TiNbNi (010) (Ima2), 12.1-Å-thick slab / r2SCAN / work function φ: 3.50 eV
K2Ag2GeS4 (Fddd) / HSE06 / calculated bandgap energy: 2.83 eV
Ir3Co, slab cut parallel to the (100) plane, thickness ≈ 8 Å, Ni substituted for the outermost Co / r2SCAN (remark: doubtful) / work function φ: 5.32 eV
Hf3ZrN4O2 (Amm2) / HSE06 / mean separation ⟨d⟩ between hafnium and its 5 closest neighbors: 2.092 Å
AuInSn (F-43m), (110) surface, 9.3 Å film / LDA / density of states within about 0.2 eV of the Fermi energy: 0.310 states/eV per atom
Mg14InGa (P4/mmm), Li replacing Ga, on 1 of 4 sublattice sites / optB88-vdW (remark: doubtful: it includes the strain energy of another functional's geometry) / ΔE_sub: 0.13 eV
TiNb2Ge6 (C222), neutral Ge vacancy (next to 5 Ge, 2 Nb and 3 Ti), 36-site supercell, all Δμ = 0 relative to the elemental phases / BLYP (remark: doubtful: it includes the strain energy of another functional's geometry) / ΔEf: 0.51 eV
Nb2V5Mo5 (C2/m), neutral Mo antisite on the Nb site, 36-atom supercell / r²SCAN+SOC / density of states within about 0.4 eV of the Fermi energy: 0.865 states/eV per atom
Ge2BiSb3Te8 (Cm), neutral Te vacancy (site 4 of 8), 42-site supercell, all Δμ = 0 relative to the elemental phases / r2SCAN (remark: doubtful: it includes the strain energy of another functional's geometry) / ΔEf: 1.55 eV
CrPd8 (I4/mmm), (110) surface, 11.6 Å film / r2SCAN (remark: not the ground state) / density of states within about 0.2 eV of the Fermi energy: 1.399 states/eV per atom / near-EF spin polarization: 38.83 % / maximum local spin moment: 3.226 Bohr magnetons
NbWV2S8 (P3m1) / HSE06+D3(BJ) / density of states within about 0.4 eV of the Fermi energy: 0.103 states/eV per atom / near-EF spin polarization: -20.66 % / maximum local spin moment: 1.111 Bohr magnetons
Fe3Ga2, (10-11) film, about 8 Å thick / PBEsol / work function φ: 4.44 eV
MgPSe3 (R-3), sheet, 1 layer / HSEsol / electron affinity χ: 3.60 eV
Pd2Ni3GeSi3 (Amm2) / vdW-DF2 / atomic volume: 14.6 A^3/atom
Na2TcI6 (R-3), two-dimensional crystal, 1L nanosheet / vdW-DF3-opt1 / cleavage energy: 0.29 J m⁻²
Na2MnTeO6 (R3), F replacing O (3-fold site), on 1 of 24 sublattice sites / PBEsol / ΔE_sub: -0.46 eV
Sc4CSeS2 (Cmmm) / HSE06 / bulk modulus: 112 GPa
Ta2CN (P-6m2) / vdW-DF-C09 / density of states within about 0.4 eV of the Fermi energy: 0.505 states/eV per atom
LaAuGaAl2, slab cut parallel to the (100) plane, film thickness ca. 9 Å, Miller indices {100} in the underlying tetragonal lattice, In substitution at the outermost Al positions / PBEsol / work function φ: 4.08 eV
Fe3Ni (R-3m), (0001) surface, 4.8 Å film / r2SCAN / density of states within about 0.2 eV of the Fermi energy: 0.775 states/eV per atom / near-EF spin polarization: -64.94 % / maximum local spin moment: 3.130 Bohr magnetons
PtPd5 (100) (C2/m), 4.5-Å-thick slab / r²SCAN+SOC / density of states within about 0.2 eV of the Fermi energy: 1.951 states/eV per atom
Ti6NO2 (P-31m), neutral O vacancy, 27-atom supercell / PBEsol / density of states within about 0.4 eV of the Fermi energy: 0.693 states/eV per atom
CrMo3C2N2 (11-20) (P3m1), 5.6-Å-thick slab / r2SCAN (remark: doubtful) / maximum local spin moment: 1.969 Bohr magnetons
KMnSbI6 (P312) / r2SCAN / calculated bandgap energy: 2.56 eV
Ti2Ge (I4/mcm) / PBEsol / atomic volume: 15.8 A^3/atom
Ca2Ir4Ga3Sn (P-4m2), neutral Ga interstitial, 30-atom cell / HSE06 / density of states within about 0.4 eV of the Fermi energy: 0.306 states/eV per atom
La3CuO6 (Cmc2_1), neutral O vacancy (site 4 of 4), 40-site supercell, all Δμ = 0 relative to the elemental phases / MACE-MPA-0 (machine-learned potential) / ΔEf: 1.77 eV
MgMnGe (100) (P4/nmm), 9.6-Å-thick slab / PBEsol / work function φ: 4.31 eV
HfIn2 (010) (Cmmm), 13.5-Å-thick slab / r²SCAN+SOC / work function φ: 3.91 eV
La2Pd2SiAs (11-20) (P-6m2), 6.4-Å-thick slab / r2SCAN / surface formation energy: 1.31 J m⁻²
TiTaNi2Al2Si2 (Pmm2) / HSE12 / density of states within about 0.4 eV of the Fermi energy: 0.356 states/eV per atom / highest Γ-point phonon frequency of the simulation cell: 399.0 cm-1
YZnGeN3 (Cc) / DD-r²SCANH / calculated largest spacing between adjacent energy levels near the Fermi level: 4.008 eV / calculated HOMO-LUMO energy gap ΔEHL: 4.008 eV